## α-cristobalite SiO2(101) with 4.9 single silanols per nm², reaction O-H* + SiMe3(NHSiMe3) → O-SiMe2(NHSiMe3)* + CH4 (first ligand exchange), 1.63 nm² cell
r²SCAN+rVV10 results
change in zero-point energy from the adsorbed initial state to the transition state: -0.07 eV
ZPE contribution to the barrier height measured from the separated reactants: -0.04 eV
ΔZPE_ads (pre-reaction state): 0.04 eV
ZPE correction to the reaction energy from separated reactants to separated products: -0.01 eV